First-principles data

At the GGA-PBEsol level, MgVFe4 [F-43m] (on the lattice of MgTiFe4) (remark: doubtful; without LO-TO splitting) shows a maximum zone-center phonon frequency (no LO-TO splitting) of 395 cm^-1.
According to PET-OMat-S+D3(BJ) (machine-learned potential), Ca6SnO8 [Fm-3m] (remark: without LO-TO splitting) has a maximum zone-center phonon frequency (no LO-TO splitting) of 518 cm^-1.